Relaxed structures from a DFT study of vanadium (V, which isn't a vacancy) on Ga's site in Ga3AlAs4 (P-43m)

They can include metastable forms and reference structures, such as a clean host or a free molecule. Learned potentials proposed many of the starting structures, and made any amorphous part.

A periodic cell (Al6As24Ga17V, charge +2), relaxed in HSE06:
48
Lattice="-5.6712 -5.6712 5.6712 -5.6712 5.6712 5.6712 -5.6712 0 -11.3425" pbc="T T T"
As -7.046 1.469 -7.142
Ga -8.483 -2.781 -5.698
Al -11.31 0.008 -5.679
Al -5.618 0.01 -5.672
Ga -8.526 2.89 -5.646
As -7.068 -1.403 -4.272
As -9.918 1.42 -4.263
As -9.975 -4.192 -4.19
As -12.724 -1.46 -4.208
Ga -8.471 0.024 -2.883
V -11.345 -2.82 -2.826
Ga -14.206 0.023 -2.788
Ga -2.832 -0.016 -2.837
Ga -11.339 2.844 -2.838
Ga -5.671 2.832 -2.816
As -9.955 -1.455 -1.459
As -4.245 -1.426 -1.419
As -12.761 1.425 -1.408
As -7.09 1.403 -1.409
As -9.923 4.241 -1.412
Ga -8.476 -2.885 0.023
Al -11.372 0.008 0.008
Al -5.664 -0.013 -0.011
Al -0.049 0.012 0.003
Ga -8.499 2.822 0.007
As -9.924 -4.247 1.433
As -12.756 -1.406 1.433
As -7.089 -1.412 1.403
As -9.912 1.392 1.405
As -4.275 1.424 1.422
As -7.089 4.244 1.418
Ga -5.666 -2.84 2.814
Ga -8.504 -0.019 2.836
Ga -2.85 -0.016 2.776
Ga -11.314 2.834 2.816
Ga -14.16 -0.014 2.896
Ga -5.691 2.833 2.853
As -7.084 -4.247 4.238
As -4.256 -1.409 4.244
As -12.731 1.426 4.246
As -9.923 -1.411 4.267
As -7.094 1.393 4.265
As -4.273 4.271 4.273
Ga -8.534 -2.885 5.644
Al -11.347 -0.011 5.681
Ga -8.51 2.821 5.662
As -9.918 1.402 7.081
As -7.087 4.241 7.082

A periodic cell (Al6As24Ga17V, charge -2, net moment 4 μB), relaxed in HSE06:
48
Lattice="-5.6712 -5.6712 5.6712 -5.6712 5.6712 5.6712 -5.6712 0 -11.3425" pbc="T T T"
As -7.082 -1.392 -9.915
Ga -8.511 0.003 -8.451
As -9.922 -1.447 -7.06
As -7.121 1.389 -7.037
Ga -8.483 -2.898 -5.669
Al -5.707 -0.003 -5.663
Ga -8.527 2.782 -5.669
As -9.911 -4.24 -4.271
As -4.243 1.407 -4.267
As -7.085 -1.445 -4.237
As -9.94 1.393 -4.23
V -11.377 -2.835 -2.819
Ga -5.68 -2.841 -2.812
Ga -8.51 -0.031 -2.798
Ga -2.836 0 -2.837
Ga -11.341 2.825 -2.835
As -7.104 -4.261 -1.409
As -9.886 -1.435 -1.386
As -4.259 -1.406 -1.399
As -12.734 1.389 -1.442
As -7.07 1.441 -1.43
As -9.927 4.278 -1.427
Ga -8.489 -2.798 0.018
Al -16.968 0.013 0.009
Al -11.304 -0.028 -0.021
Al -5.673 0.025 0.014
Ga -8.514 2.849 -0.018
As -12.759 -1.435 1.387
As -9.936 1.435 1.416
As -4.233 1.417 1.412
As -7.081 4.269 1.397
As -7.062 -1.397 1.456
Ga -11.336 -2.825 2.801
Ga -14.182 0.014 2.776
Ga -8.5 0.038 2.837
Ga -5.658 2.844 2.812
Ga -5.673 -2.832 2.869
As -9.944 -1.396 4.216
As -7.065 1.445 4.249
As -4.25 4.241 4.243
As -7.095 -4.268 4.267
Ga -8.519 -2.8 5.649
Al -11.334 0.022 5.658
Al -5.689 -0.019 5.681
Ga -8.491 2.851 5.684
As -7.114 -1.418 7.028
As -9.932 1.438 7.097
Ga -8.492 -0.03 8.462

A periodic cell (Al6As24Ga17V, charge -4), relaxed in HSE06:
48
Lattice="-5.6712 -5.6712 5.6712 -5.6712 5.6712 5.6712 -5.6712 0 -11.3425" pbc="T T T"
As -7.078 -1.385 -9.902
Ga -8.5 0.047 -8.429
As -9.912 -1.43 -7.06
As -7.037 1.47 -7.106
As -9.928 4.245 -7.07
Al -11.313 -5.634 -5.653
Ga -8.473 -2.917 -5.677
Al -5.678 0.024 -5.689
Ga -8.524 2.74 -5.69
As -7.061 -1.432 -4.286
As -9.954 -4.187 -4.24
As -9.926 1.369 -4.229
V -11.366 -2.785 -2.876
Ga -5.655 -2.812 -2.838
Ga -8.476 -0.051 -2.788
Ga -2.835 -0.004 -2.848
Ga -11.323 2.817 -2.85
As -9.938 -1.466 -1.443
As -4.254 -1.386 -1.4
As -12.713 1.385 -1.444
As -7.057 1.464 -1.436
As -9.918 4.295 -1.448
Ga -8.482 -2.785 -0.025
Al -11.275 -0.028 -0.015
Al -5.678 0.02 0.003
Ga -8.497 2.897 -0.027
As -9.896 -4.249 1.397
As -12.773 -1.426 1.353
As -7.073 -1.383 1.438
As -9.9 1.441 1.402
As -4.245 1.412 1.409
As -7.06 4.292 1.402
Ga -11.336 -2.784 2.768
Ga -14.164 0.041 2.753
Ga -8.494 0.02 2.837
Ga -5.65 2.849 2.824
Ga -5.676 -2.809 2.86
As -9.955 -1.385 4.21
As -12.741 1.42 4.242
As -7.094 -4.259 4.252
As -7.068 1.443 4.256
Ga -8.533 -2.81 5.642
Al -11.33 0.026 5.65
Al -5.694 -0.006 5.683
Ga -8.478 2.872 5.686
As -7.122 -1.436 7.047
As -9.932 1.461 7.092
Ga -8.507 -0.007 8.478

A periodic cell (Al6As24Ga17V, charge -4, net moment 4 μB), relaxed in HSE06:
48
Lattice="-5.6712 -5.6712 5.6712 -5.6712 5.6712 5.6712 -5.6712 0 -11.3425" pbc="T T T"
As -7.068 -1.39 -9.915
Ga -8.5 0.018 -8.449
As -9.928 -1.439 -7.057
As -7.085 1.384 -7.036
Ga -8.493 -2.912 -5.669
Al -5.674 0.002 -5.652
Ga -8.515 2.75 -5.695
As -9.887 -4.284 -4.284
As -7.08 -1.437 -4.257
As -9.932 1.399 -4.236
V -11.374 -2.882 -2.88
Ga -5.678 -2.823 -2.824
Ga -8.493 -0.014 -2.798
Ga -2.821 -0.007 -2.842
Ga -11.335 2.802 -2.846
As -7.099 -4.258 -1.42
As -9.931 -1.408 -1.434
As -4.263 -1.38 -1.413
As -12.735 1.408 -1.441
As -7.06 1.47 -1.426
As -9.929 4.283 -1.444
Ga -8.51 -2.759 -0.032
Al -16.975 0.014 -0.011
Al -11.297 -0.007 -0.024
Al -5.671 0.026 0
Ga -8.509 2.898 -0.016
As -9.889 -4.247 1.404
As -12.743 -1.446 1.362
As -7.075 -1.373 1.433
As -9.924 1.448 1.405
As -4.22 1.415 1.404
As -7.058 4.295 1.397
Ga -11.319 -2.797 2.791
Ga -14.148 -0.004 2.77
Ga -8.503 0.034 2.827
Ga -5.642 2.851 2.804
Ga -5.677 -2.799 2.857
As -9.939 -1.373 4.224
As -7.068 1.457 4.234
As -4.237 4.238 4.239
As -7.083 -4.249 4.258
Ga -8.489 -2.773 5.669
Al -11.332 0.032 5.652
Al -5.696 0.013 5.67
Ga -8.478 2.886 5.669
As -7.1 -1.363 7.052
As -9.938 1.48 7.079
Ga -8.508 0.013 8.456

A periodic cell (Al6As24Ga17V, charge -3, net moment 5 μB), relaxed in HSE06:
48
Lattice="-5.6712 -5.6712 5.6712 -5.6712 5.6712 5.6712 -5.6712 0 -11.3425" pbc="T T T"
As -7.079 -1.404 -9.913
Ga -8.515 -0.018 -8.446
As -7.116 1.377 -7.055
As -9.909 4.23 -7.1
As -9.946 -1.451 -7.048
Ga -8.499 -2.908 -5.664
Al -5.707 -0.004 -5.665
Ga -8.511 2.76 -5.68
As -9.897 -4.3 -4.295
As -12.752 -1.397 -4.25
As -7.101 -1.441 -4.242
As -9.94 1.39 -4.233
V -11.333 -2.9 -2.835
Ga -5.693 -2.831 -2.81
Ga -8.503 -0.008 -2.792
Ga -2.836 -0.006 -2.837
Ga -11.34 2.805 -2.835
As -7.115 -4.265 -1.413
As -9.926 -1.393 -1.415
As -4.268 -1.396 -1.403
As -12.739 1.391 -1.436
As -7.058 1.462 -1.419
As -9.934 4.27 -1.426
Ga -8.522 -2.78 -0.019
Al -16.98 -0.01 -0.008
Al -11.303 -0.007 -0.011
Al -5.672 0.024 0.012
Ga -8.515 2.865 -0.009
As -9.91 -4.262 1.399
As -12.737 -1.451 1.377
As -7.082 -1.387 1.435
As -9.933 1.449 1.431
As -4.223 1.405 1.412
As -7.074 4.273 1.406
Ga -11.315 -2.814 2.808
Ga -14.168 -0.017 2.774
Ga -8.504 0.034 2.839
Ga -5.645 2.84 2.81
Ga -5.693 -2.819 2.861
As -9.929 -1.388 4.243
As -7.071 1.449 4.242
As -7.099 -4.263 4.269
Ga -8.483 -2.781 5.691
Al -11.342 0.023 5.66
Al -5.704 -0.009 5.689
Ga -8.493 2.866 5.676
As -9.949 1.46 7.086
Ga -8.505 -0.005 8.463

A periodic cell (Al6As24Ga17V, charge -4, net moment 4 μB), relaxed in HSE06:
48
Lattice="-5.6712 -5.6712 5.6712 -5.6712 5.6712 5.6712 -5.6712 0 -11.3425" pbc="T T T"
As -7.076 -1.406 -9.91
Ga -8.515 -0.009 -8.447
As -7.106 1.382 -7.052
As -9.913 4.224 -7.095
As -9.935 -1.454 -7.046
Ga -8.495 -2.928 -5.66
Al -5.695 -0.003 -5.661
Ga -8.517 2.743 -5.682
As -9.916 -4.287 -4.289
As -7.096 -1.446 -4.25
As -9.942 1.384 -4.231
V -11.341 -2.883 -2.829
Ga -5.693 -2.836 -2.815
Ga -8.497 -0.012 -2.788
Ga -2.839 -0.015 -2.836
Ga -11.34 2.793 -2.835
As -7.113 -4.268 -1.41
As -9.921 -1.401 -1.407
As -4.275 -1.389 -1.407
As -12.738 1.387 -1.435
As -7.06 1.466 -1.413
As -9.932 4.268 -1.431
Ga -8.515 -2.78 -0.01
Al -16.988 -0.007 -0.012
Al -11.3 -0.006 -0.005
Al -5.67 0.022 0.012
Ga -8.516 2.881 -0.006
As -9.913 -4.262 1.409
As -12.745 -1.454 1.373
As -7.074 -1.377 1.44
As -9.923 1.443 1.427
As -4.223 1.405 1.408
As -7.072 4.281 1.415
Ga -11.323 -2.805 2.806
Ga -14.167 -0.005 2.77
Ga -8.502 0.024 2.839
Ga -5.645 2.836 2.812
Ga -5.683 -2.811 2.862
As -9.938 -1.378 4.24
As -7.08 1.446 4.247
As -7.093 -4.266 4.256
Ga -8.486 -2.784 5.678
Al -11.345 0.019 5.663
Al -5.706 -0.006 5.679
Ga -8.493 2.884 5.673
As -7.084 -1.403 7.08
As -9.946 1.462 7.079
Ga -8.51 -0.008 8.459

A periodic cell (Al6As24Ga17V, charge +2), relaxed in DD-RSH-CAM:
48
Lattice="-5.6712 -5.6712 5.6712 -5.6712 5.6712 5.6712 -5.6712 0 -11.3425" pbc="T T T"
As -7.038 1.47 -7.142
As -9.949 4.277 -7.062
Ga -8.488 -2.781 -5.694
Al -11.304 0.006 -5.677
Al -5.613 0.014 -5.676
Ga -8.521 2.891 -5.651
As -7.063 -1.397 -4.279
As -9.916 1.42 -4.267
As -9.983 -4.191 -4.189
As -12.712 -1.461 -4.208
As -4.255 1.424 -4.238
Ga -8.476 0.018 -2.885
V -11.345 -2.82 -2.826
Ga -14.202 0.018 -2.786
Ga -2.832 -0.015 -2.837
Ga -11.339 2.842 -2.838
Ga -5.672 2.832 -2.812
As -9.967 -1.456 -1.459
As -4.248 -1.423 -1.417
As -12.763 1.425 -1.404
As -7.092 1.397 -1.408
As -9.925 4.242 -1.41
Ga -8.481 -2.888 0.016
Al -11.378 0.007 0.007
Al -5.666 -0.014 -0.012
Al -0.053 0.016 0.006
Ga -8.499 2.822 0.006
As -12.757 -1.401 1.433
As -7.09 -1.412 1.396
As -9.915 1.386 1.399
As -4.282 1.421 1.419
As -7.085 4.246 1.417
Ga -5.665 -2.839 2.81
Ga -8.504 -0.02 2.836
Ga -2.845 -0.01 2.775
Ga -11.314 2.834 2.813
Ga -14.165 -0.008 2.896
Ga -5.691 2.833 2.857
As -7.081 -4.247 4.238
As -4.255 -1.404 4.243
As -12.725 1.423 4.248
As -9.921 -1.41 4.273
As -7.091 1.386 4.271
Ga -8.529 -2.887 5.65
Al -11.346 -0.011 5.682
Ga -8.51 2.821 5.662
As -9.916 1.396 7.08
As -7.085 4.242 7.081

A periodic cell (Al6As24Ga17V, charge +2, net moment 2 μB), relaxed in DD-RSH-CAM:
48
Lattice="-5.6712 -5.6712 5.6712 -5.6712 5.6712 5.6712 -5.6712 0 -11.3425" pbc="T T T"
As -7.093 1.407 -7.105
Ga -8.495 -2.834 -5.674
Al -11.321 -0.001 -5.668
Al -5.632 0 -5.679
Ga -8.517 2.84 -5.668
As -7.071 -1.397 -4.268
As -9.923 1.427 -4.257
As -9.928 -4.253 -4.226
Ga -8.479 0.017 -2.858
V -11.345 -2.818 -2.822
Ga -2.832 -0.008 -2.836
Ga -11.34 2.843 -2.837
Ga -5.654 2.828 -2.818
As -9.905 -1.401 -1.42
As -4.256 -1.409 -1.421
As -12.758 1.429 -1.414
As -7.083 1.423 -1.414
As -9.915 4.254 -1.416
Ga -8.482 -2.869 0.003
Al -11.362 0 -0.001
Al -5.672 -0.004 -0.012
Al -0.031 0.004 0.011
Ga -8.502 2.829 0.001
As -9.924 -4.243 1.42
As -12.747 -1.419 1.413
As -7.09 -1.398 1.404
As -1.422 -1.418 1.413
As -9.917 1.404 1.4
As -4.272 1.413 1.42
As -7.078 4.261 1.422
Ga -5.684 -2.845 2.815
Ga -8.504 -0.01 2.836
Ga -2.854 -0.026 2.814
Ga -11.321 2.821 2.826
Ga -5.683 2.822 2.845
Ga -14.159 -0.02 2.852
As -12.735 1.413 4.247
As -7.084 -4.244 4.251
As -9.921 -1.397 4.266
As -4.264 -1.421 4.261
As -7.088 1.405 4.269
Ga -8.524 -2.866 5.664
Al -11.34 -0.003 5.681
Ga -8.506 2.827 5.668
As -7.101 -1.407 7.096
As -9.925 1.422 7.086
Ga -8.527 0.016 8.526
As -9.941 -1.393 9.939

A periodic cell (Al6As24Ga17V, charge +1, net moment 1 μB), relaxed in DD-RSH-CAM:
48
Lattice="-5.6712 -5.6712 5.6712 -5.6712 5.6712 5.6712 -5.6712 0 -11.3425" pbc="T T T"
As -7.088 1.405 -7.105
As -9.937 4.267 -7.075
Ga -8.487 -2.817 -5.688
Al -11.31 0.001 -5.677
Al -5.625 0.002 -5.679
Ga -8.513 2.858 -5.663
As -7.064 -1.406 -4.277
As -9.914 1.414 -4.261
As -9.923 -4.254 -4.232
As -12.762 -1.413 -4.245
Ga -8.467 0.018 -2.864
V -11.34 -2.827 -2.827
Ga -14.197 0.017 -2.814
Ga -2.826 -0.017 -2.841
Ga -11.331 2.841 -2.841
As -9.905 -1.408 -1.43
As -4.248 -1.424 -1.421
As -12.752 1.42 -1.419
As -7.075 1.416 -1.419
As -9.909 4.246 -1.417
Ga -8.474 -2.873 -0.001
Al -11.36 0.003 -0.001
Al -5.669 -0.011 -0.018
Al -0.028 0.004 0.003
Ga -8.494 2.825 0.002
As -9.909 -4.256 1.417
As -12.741 -1.424 1.417
As -7.084 -1.414 1.4
As -9.916 1.397 1.404
As -4.271 1.401 1.409
As -7.073 4.247 1.413
Ga -11.321 -2.841 2.84
Ga -5.672 -2.842 2.82
Ga -8.498 -0.012 2.83
Ga -2.846 -0.019 2.808
Ga -11.326 2.831 2.818
Ga -5.669 2.829 2.843
Ga -14.154 -0.016 2.852
As -7.083 -4.256 4.245
As -4.256 -1.425 4.25
As -12.724 1.4 4.249
As -9.912 -1.412 4.261
As -7.079 1.396 4.259
Ga -8.52 -2.872 5.658
Al -11.329 -0.009 5.68
Ga -8.501 2.824 5.659
As -9.918 1.414 7.083
As -7.086 4.246 7.082

A periodic cell (Al6As24Ga17V, net moment 2 μB), relaxed in DD-RSH-CAM:
48
Lattice="-5.6712 -5.6712 5.6712 -5.6712 5.6712 5.6712 -5.6712 0 -11.3425" pbc="T T T"
As -9.936 -1.417 -7.075
As -7.098 1.396 -7.071
Ga -8.493 -2.839 -5.683
Al -5.667 -0.005 -5.665
Ga -8.519 2.832 -5.66
As -9.919 -4.268 -4.263
As -7.082 -1.417 -4.257
As -9.934 1.41 -4.252
As -4.25 1.412 -4.258
V -11.346 -2.835 -2.829
Ga -5.669 -2.834 -2.832
Ga -8.49 0.011 -2.84
Ga -2.834 -0.004 -2.837
Ga -11.34 2.842 -2.835
As -9.915 -1.4 -1.403
As -4.255 -1.414 -1.409
As -12.747 1.411 -1.416
As -7.071 1.417 -1.413
As -9.924 4.259 -1.41
Ga -8.494 -2.835 0.006
Al -11.337 0.008 0.007
Al -5.667 -0.001 0.001
Ga -8.502 2.833 -0.004
As -12.747 -1.418 1.407
As -7.079 -1.409 1.418
As -9.924 1.42 1.418
As -4.255 1.411 1.411
As -7.082 4.255 1.412
Ga -11.333 -2.835 2.829
Ga -5.674 -2.836 2.84
Ga -14.167 -0.01 2.833
Ga -8.504 0.002 2.834
Ga -2.842 -0.015 2.837
Ga -5.665 2.837 2.83
As -7.087 -4.26 4.257
As -9.93 -1.406 4.253
As -12.75 1.411 4.259
As -7.081 1.419 4.251
As -4.258 4.258 4.258
Ga -8.514 -2.834 5.66
Al -11.346 -0.002 5.672
Al -5.675 0.008 5.667
Ga -8.504 2.832 5.671
Al -5.673 5.669 5.668
As -7.095 -1.402 7.076
As -9.937 1.418 7.081
As -7.084 4.257 7.082
Ga -8.518 0.012 8.508

A periodic cell (Al6As24Ga17V, charge -1, net moment 3 μB), relaxed in DD-RSH-CAM:
48
Lattice="-5.6712 -5.6712 5.6712 -5.6712 5.6712 5.6712 -5.6712 0 -11.3425" pbc="T T T"
As -7.072 -1.387 -9.93
As -7.209 1.336 -6.954
Ga -8.462 -2.848 -5.711
Al -5.695 -0.016 -5.637
Ga -8.555 2.836 -5.625
As -9.848 -4.272 -4.342
As -12.736 -1.404 -4.266
As -7.084 -1.437 -4.229
As -9.954 1.411 -4.232
V -11.377 -2.982 -2.797
Ga -5.675 -2.844 -2.811
Ga -8.507 0 -2.814
Ga -2.836 0.001 -2.837
Ga -11.343 2.845 -2.832
As -7.1 -4.259 -1.402
As -9.921 -1.402 -1.426
As -4.258 -1.408 -1.404
As -12.728 1.404 -1.436
As -7.069 1.433 -1.422
As -9.93 4.286 -1.419
Ga -8.511 -2.789 -0.009
Al -16.975 0.004 -0.02
Al -11.303 -0.002 -0.015
Al -5.668 0.017 0.005
Ga -8.511 2.848 -0.014
As -9.911 -4.257 1.402
As -12.731 -1.418 1.4
As -7.071 -1.405 1.425
As -9.928 1.433 1.421
As -4.237 1.42 1.402
As -7.082 4.266 1.402
Ga -11.325 -2.833 2.818
Ga -14.163 0.001 2.794
Ga -8.5 0.017 2.833
Ga -5.661 2.838 2.812
Ga -5.682 -2.843 2.85
Ga -2.862 -0.02 2.861
As -9.932 -1.4 4.243
As -7.075 1.437 4.245
As -7.098 -4.263 4.266
As -4.278 -1.432 4.269
Ga -8.492 -2.789 5.673
Al -11.339 0.015 5.666
Al -5.693 0.004 5.674
Ga -8.495 2.847 5.68
As -9.932 1.427 7.089
Ga -8.487 -0.009 8.472
As -9.922 -1.423 9.903

A periodic cell (Al6As24Ga17V, charge -2, net moment 4 μB), relaxed in DD-RSH-CAM:
48
Lattice="-5.6712 -5.6712 5.6712 -5.6712 5.6712 5.6712 -5.6712 0 -11.3425" pbc="T T T"
As -7.074 -1.399 -9.925
As -9.932 -1.445 -7.068
As -7.191 1.326 -6.958
Ga -8.456 -2.889 -5.706
Al -5.675 -0.017 -5.636
Ga -8.56 2.797 -5.629
As -9.876 -4.256 -4.325
As -7.077 -1.448 -4.242
As -9.955 1.383 -4.225
V -11.395 -2.937 -2.79
Ga -5.672 -2.841 -2.812
Ga -8.483 -0.003 -2.809
Ga -2.836 -0.012 -2.835
Ga -11.341 2.823 -2.835
As -7.1 -4.259 -1.405
As -9.904 -1.395 -1.416
As -4.266 -1.397 -1.401
As -12.721 1.378 -1.445
As -7.061 1.445 -1.414
As -9.927 4.272 -1.425
Ga -8.507 -2.789 -0.004
Al -16.988 0.01 -0.009
Al -11.3 -0.007 -0.001
Al -5.671 0.013 0.012
Ga -8.509 2.86 -0.01
As -9.909 -4.254 1.412
As -12.754 -1.422 1.395
As -7.073 -1.395 1.434
As -9.921 1.432 1.419
As -4.237 1.422 1.4
As -7.077 4.278 1.403
Ga -11.333 -2.815 2.812
Ga -14.177 0.017 2.794
Ga -8.503 0.014 2.839
Ga -5.66 2.847 2.811
Ga -5.678 -2.83 2.853
Ga -2.86 -0.012 2.859
As -9.941 -1.392 4.243
As -7.08 1.448 4.24
As -4.254 4.245 4.246
As -7.094 -4.264 4.259
Al -5.69 0.013 5.648
Ga -8.494 -2.791 5.663
Al -11.342 0.013 5.662
Ga -8.496 2.86 5.677
As -7.069 -1.39 7.043
As -9.934 1.435 7.084
Ga -8.5 -0.015 8.464

A periodic cell (Al6As24Ga17V, charge -4), relaxed in DD-RSH-CAM:
48
Lattice="-5.6712 -5.6712 5.6712 -5.6712 5.6712 5.6712 -5.6712 0 -11.3425" pbc="T T T"
As -7.065 -1.376 -9.916
Ga -8.491 0.047 -8.443
As -9.899 -1.425 -7.059
As -7.05 1.461 -7.082
As -9.928 4.241 -7.081
Al -11.306 -5.636 -5.676
Ga -8.476 -2.927 -5.682
Al -5.685 0.027 -5.679
Ga -8.531 2.74 -5.683
As -9.951 -4.203 -4.264
As -7.066 -1.432 -4.282
As -9.944 1.375 -4.229
V -11.349 -2.789 -2.85
Ga -5.67 -2.814 -2.832
Ga -8.487 -0.036 -2.795
Ga -2.834 -0.016 -2.844
Ga -11.331 2.813 -2.845
As -9.908 -1.438 -1.394
As -4.266 -1.383 -1.399
As -12.718 1.382 -1.449
As -7.061 1.457 -1.438
As -9.924 4.3 -1.446
Ga -8.478 -2.784 0
Al -11.289 -0.014 -0.007
Al -5.68 0.018 0.001
Ga -8.506 2.892 -0.032
As -9.9 -4.257 1.397
As -12.773 -1.427 1.365
As -7.054 -1.387 1.445
As -9.917 1.446 1.402
As -4.242 1.411 1.402
As -7.063 4.291 1.393
Ga -11.334 -2.794 2.775
Ga -14.171 0.048 2.756
Ga -8.497 0.016 2.829
Ga -5.651 2.853 2.815
Ga -5.656 -2.807 2.869
As -7.089 -4.261 4.247
As -9.951 -1.383 4.212
As -12.751 1.413 4.254
As -7.07 1.447 4.252
Ga -8.519 -2.795 5.641
Al -11.326 0.015 5.652
Al -5.7 -0.006 5.666
Ga -8.48 2.884 5.684
As -7.104 -1.427 7.03
As -9.931 1.454 7.082
Ga -8.502 -0.02 8.454

A periodic cell (Al6As24Ga17V, charge -4, net moment 4 μB), relaxed in DD-RSH-CAM:
48
Lattice="-5.6712 -5.6712 5.6712 -5.6712 5.6712 5.6712 -5.6712 0 -11.3425" pbc="T T T"
As -7.063 -1.387 -9.927
Ga -8.484 0.013 -8.46
As -9.915 4.236 -7.097
As -9.911 -1.426 -7.047
As -7.045 1.377 -7.039
Ga -8.487 -2.904 -5.658
Ga -8.504 2.762 -5.692
Al -5.662 -0.023 -5.642
As -9.902 -4.279 -4.247
As -7.07 -1.441 -4.248
As -9.933 1.394 -4.236
V -11.436 -2.748 -2.924
Ga -5.662 -2.831 -2.818
Ga -8.497 -0.028 -2.802
Ga -2.818 0.002 -2.833
Ga -11.337 2.818 -2.846
As -9.899 -1.431 -1.386
As -4.258 -1.379 -1.403
As -12.726 1.4 -1.433
As -7.066 1.444 -1.423
As -9.922 4.269 -1.43
Ga -8.473 -2.793 0.007
Al -16.967 0.01 -0.002
Al -11.299 -0.012 -0.017
Al -5.668 0.024 0.003
Ga -8.502 2.873 -0.014
As -9.897 -4.258 1.406
As -12.75 -1.432 1.365
As -7.056 -1.383 1.438
As -9.925 1.438 1.403
As -4.224 1.411 1.41
As -7.07 4.304 1.385
Ga -11.339 -2.818 2.789
Ga -14.146 -0.012 2.795
Ga -8.499 0.028 2.824
Ga -5.653 2.865 2.787
Ga -5.662 -2.799 2.865
As -9.96 -1.381 4.204
As -7.067 1.47 4.221
As -7.062 -4.257 4.265
As -12.751 1.405 4.26
Ga -8.535 -2.809 5.615
Al -5.681 0.042 5.635
Al -11.319 0.027 5.659
Ga -8.482 2.876 5.67
As -7.192 -1.294 6.944
As -9.942 1.476 7.08
Ga -8.528 0.026 8.479

A periodic cell (Al6As24Ga17V, charge -3, net moment 5 μB), relaxed in DD-RSH-CAM:
48
Lattice="-5.6712 -5.6712 5.6712 -5.6712 5.6712 5.6712 -5.6712 0 -11.3425" pbc="T T T"
As -7.085 -1.408 -9.915
Ga -8.509 -0.012 -8.454
As -7.11 1.403 -7.051
As -9.948 -1.428 -7.05
Ga -8.484 -2.883 -5.691
Al -5.707 0.001 -5.662
Ga -8.523 2.784 -5.663
As -9.848 -4.363 -4.347
As -4.249 1.406 -4.271
As -7.104 -1.43 -4.246
As -9.949 1.394 -4.232
V -11.284 -2.891 -2.886
Ga -5.685 -2.826 -2.816
Ga -8.517 -0.016 -2.797
Ga -2.834 0.002 -2.838
Ga -11.34 2.824 -2.83
As -7.1 -4.259 -1.413
As -9.93 -1.379 -1.359
As -4.264 -1.396 -1.405
As -12.734 1.379 -1.437
As -7.07 1.439 -1.414
As -9.94 4.275 -1.408
Ga -8.508 -2.801 0.002
Al -11.309 0.02 0.022
Al -5.662 0.029 0.005
Ga -8.508 2.861 -0.01
As -12.726 -1.45 1.388
As -7.067 -1.384 1.423
As -4.228 1.403 1.415
As -9.919 1.456 1.436
As -7.075 4.27 1.408
Ga -11.317 -2.835 2.823
Ga -14.15 -0.043 2.801
Ga -8.495 0.033 2.837
Ga -5.656 2.828 2.805
Ga -5.686 -2.819 2.855
As -9.932 -1.389 4.239
As -4.253 4.225 4.242
As -7.096 -4.254 4.267
As -7.067 1.44 4.253
Al -5.659 5.638 5.646
Ga -8.505 -2.798 5.678
Al -11.346 0.015 5.658
Al -5.705 -0.01 5.697
Ga -8.498 2.857 5.671
As -7.128 -1.378 7.09
As -9.961 1.455 7.071
Ga -8.54 0.015 8.474

A periodic cell (Al6As24Ga17V, charge -4, net moment 4 μB), relaxed in DD-RSH-CAM:
48
Lattice="-5.6712 -5.6712 5.6712 -5.6712 5.6712 5.6712 -5.6712 0 -11.3425" pbc="T T T"
As -7.086 -1.401 -9.909
Ga -8.51 0.008 -8.453
As -9.941 -1.427 -7.048
As -7.107 1.419 -7.045
Ga -8.469 -2.885 -5.698
Al -5.707 0.011 -5.656
Ga -8.534 2.779 -5.662
As -9.844 -4.357 -4.368
As -4.246 1.403 -4.272
As -7.092 -1.437 -4.24
As -9.946 1.392 -4.231
V -11.27 -2.899 -2.89
Ga -5.68 -2.827 -2.805
Ga -8.512 -0.019 -2.792
Ga -2.827 -0.003 -2.841
Ga -11.338 2.814 -2.836
As -7.109 -4.262 -1.412
As -9.935 -1.384 -1.353
As -4.261 -1.382 -1.402
As -12.729 1.387 -1.441
As -7.069 1.443 -1.415
As -9.952 4.28 -1.409
Ga -8.507 -2.794 0.006
Al -11.316 0.023 0.029
Al -5.67 0.018 0.004
Ga -8.517 2.869 -0.011
As -12.741 -1.445 1.392
As -7.064 -1.386 1.435
As -9.925 1.449 1.435
As -4.226 1.399 1.399
As -7.072 4.276 1.403
Ga -11.323 -2.832 2.812
Ga -14.16 -0.03 2.806
Ga -8.503 0.011 2.841
Ga -5.658 2.819 2.797
Ga -5.677 -2.815 2.861
As -9.952 -1.393 4.242
As -4.267 4.219 4.238
As -7.088 -4.255 4.268
As -7.07 1.43 4.251
Al -5.667 5.638 5.642
Ga -8.501 -2.79 5.672
Al -11.345 0.016 5.661
Al -5.706 -0.006 5.691
Ga -8.492 2.863 5.671
As -7.116 -1.39 7.087
As -9.95 1.45 7.08
Ga -8.533 0.007 8.477
